Calculated properties

harmonic transition-state theory on optB88-vdW//rev-vdW-DF2 gives the reaction AlHI2* → AlI2* + H* on Al-terminated Al3Ti(110) (remark: the same calculation in rev-vdW-DF2 missed its lab check on barriers) a log10 of the forward rate constant in s⁻¹ at 200 °C of 9.4, a log10 of the forward rate constant in s⁻¹ at 300 °C of 10.2, a log10 of the forward rate constant in s⁻¹ at 400 °C of 10.7, a log10 of the reverse reaction rate per site in s⁻¹ at unit coverages and 300 °C of 10.3 and a log10 of the reaction probability per gas-surface collision at 300 °C of 0.0.